Computed values

We ran optB88-vdW on the (1 0 0) surface plane of V5Pd7 (C2/m, monoclinic) (d_slab = 12.2 Å) and found that its DOS near EF (about ±0.2 eV) is 1.155 states/eV per atom.

We ran r²SCAN+SOC on the (1 1 0) surface plane of NbAuAl (I4mm, tetragonal) (d_slab = 8.4 Å) and found that its DOS near EF (about ±0.2 eV) is 0.528 states/eV per atom.

When Co3PdNi (R3m, rhombohedral) is calculated with r²SCAN-L (remark: doubtful: it includes the strain energy of another functional's geometry), the formation energy is 0.09 eV/atom.

We ran PET-OMat-S (machine-learned potential) on Pd3Al (I4/mcm, tetragonal) and found that its compression modulus is 156 GPa.

When arsenic replacing sulfur (site 1 of 2) in cadmium monosulfide (CdS) (Pmmn, orthorhombic) (substituted fraction x = 1/12) is calculated with HSE06, the calculated widest band gap in the vicinity of the Fermi level is 1.371 eV and the calculated energy of the lowest unoccupied state relative to the highest occupied state is 0.000 eV. When undoped CdS (wurtzite, P63mc) is measured, the band gap is 2.42 eV (at Γ).

When the (1 1 0) surface plane of Pd3NiCu2 (P4/mmm, tetragonal) (d_slab = 8.3 Å) is calculated with r2SCAN (remark: doubtful: it includes the strain energy of another functional's geometry), the γ_surf is 1.62 J m-2.

We ran r²SCAN+D3(BJ) on a sheet of TiMoSe4 (C2/m) (1 layer) and found that its mean nearest-neighbour distance is 2.532 angstrom, its vertical distance between the top and bottom atoms is 3.301 angstrom, its lattice parameter a is 3.363 angstrom and its b lattice parameter is 5.909 angstrom.

When Cu2GeSTe2 (Cm, monoclinic) is calculated with r²SCAN+SOC, the DOS near EF (about ±0.4 eV) is 0.276 states/eV per atom.

We ran HSE12s on a neutral aluminum monovacancy (6-fold site) in In6Al7 (R-3m, rhombohedral) (26-atom simulation cell) and found that its DOS near EF (about ±0.4 eV) is 0.367 states/eV per atom.

When Mg2IrAl3 (R-3m, rhombohedral) is calculated with r²SCAN+SOC, the DOS near EF (about ±0.4 eV) is 0.329 states/eV per atom.

We ran PBEsol on In5AlAs3Sb3 (Amm2, orthorhombic) and found that its lattice parameter a is 17.38 angstrom, its b lattice parameter is 5.723 angstrom and its c-axis lattice parameter is 5.897 angstrom.

We ran r2SCAN on the (110) surface of Mo3Cr (P4/mmm) (6.5 Å film) and found that its workfunction is 4.72 eV.

When Ag substituting for Au (4-fold site) in Ca2PdAu3Ga4 (C222) (1 in 9) is calculated with SOGGA, the DOS near EF (about ±0.4 eV) is 0.416 states/eV per atom.

When the (1 0 0) surface plane of LaIr2B2C (I4/mmm, tetragonal) (d_slab = 5.8 Å) is calculated with r2SCAN, the DOS near EF (about ±0.2 eV) is 0.373 states/eV per atom.

When silicon replacing phosphorus in In3NP2 (Imm2, orthorhombic) (substituted fraction x = 1/10) is calculated with HSE06, the calculated energy of the lowest unoccupied state relative to the highest occupied state is 0.000 eV.

We ran HSE06 on the (1 0 0) surface plane of BaCuAlSi2 (I-4m2, tetragonal) (d_slab = 4.3 Å) and found that its workfunction is 2.91 eV.

We ran mBEEF on a neutral oxygen monovacancy (2-fold site) in lead hafnium oxide (PbHfO3) (Ima2, orthorhombic) (30-atom cell, chemical potentials of the pure elements) (remark: doubtful: it includes the strain energy of another functional's geometry) and found that its E_form is 5.35 eV.

We ran r2SCAN on RuRh5Al6 (Immm, orthorhombic) and found that its DOS near EF (about ±0.4 eV) is 0.170 states/eV per atom.

When Hf5NbPd4Al6 (Amm2, orthorhombic) is calculated with PBEsol, the DOS near EF (about ±0.4 eV) is 0.588 states/eV per atom.

We ran r²SCAN+D3(BJ)-ATM on the (010) surface of MgZnTe2 (Pna21) (13.3 Å film) and found that its calculated band gap is 2.84 eV.

When NiAsO2 (P1, triclinic) is calculated with HSEsol (remark: not the ground state), the calculated widest band gap in the vicinity of the Fermi level is 1.737 eV, the calculated energy of the lowest unoccupied state relative to the highest occupied state is 1.737 eV and the largest on-site spin moment is 1.702 μB.

When CaMoSiO5 (C2/c, monoclinic) is calculated with r2SCAN, the largest on-site spin moment is 1.208 μB.

We ran PBEsol on silver replacing strontium in strontium metavanadate (SrV2O6) (C2/m, monoclinic) (substituted fraction x = 1/6) and found that its net spin magnetic moment per cell is 1 μB and its largest on-site spin moment is 0.378 μB.

We ran PBEsol on Zn substituting for Mo in MoN (P3m1) (1 in 18) and found that its DOS near EF (about ±0.4 eV) is 0.497 states/eV per atom.

When the (0001) surface of HgBi2 (P-3m1) (10.7 Å film) is calculated with v2-sregTM, the workfunction is 4.30 eV.

We ran PBEsol+DMFT on the (110) surface of MnFeAl2 (Fm-3m) (8.2 Å film) and found that its largest local d moment surviving at long times in the paramagnet is 2.951 μB and its largest instantaneous d-shell moment m_inst is 3.212 μB.

We ran HSE06 on the (1 1 0) surface plane of Fe4NiAl5 (P4/mmm, tetragonal) (d_slab = 6.1 Å) and found that its DOS near EF (about ±0.2 eV) is 0.273 states/eV per atom and its largest on-site spin moment is 2.742 μB.

We ran PBEsol on a neutral phosphorus monovacancy (next to 3 B) in InB4P5 (Cm, monoclinic) (30-atom cell, chemical potentials of the pure elements) and found that its E_form is 1.60 eV.

We ran PBEsol on the (1 0 1) surface plane of Y4ScAg5 (P4/mmm, tetragonal) (d_slab = 10.3 Å) and found that its DOS near EF (about ±0.2 eV) is 0.915 states/eV per atom.

When a neutral aluminum monovacancy (site 1 of 2) in InAlO3 (R3, rhombohedral) (40-atom simulation cell) is calculated with r²SCAN-L, the net spin magnetic moment per cell is 3 μB and the largest on-site spin moment is 0.476 μB.

When Cs2Ni3S4 (P63/mmc, hexagonal) is calculated with r2SCAN, the lattice parameter a is 5.847 angstrom and the c-axis lattice parameter is 15.25 angstrom.

When zirconium replacing hafnium (site 1 of 4) in TiHf4NbC6 (P3m1, trigonal) (substituted fraction x = 1/16) is calculated with MVS, the DOS near EF (about ±0.4 eV) is 0.176 states/eV per atom.